According to DFT-r2SCAN, Nd2Mo3O12 in C2/c has a bulk modulus B_0 of 65 GPa.
According to r2SCAN+rVV10, Ag2 Ge1 Mg1 Se4 in No. 7 has a bulk modulus B_0 of 52 GPa.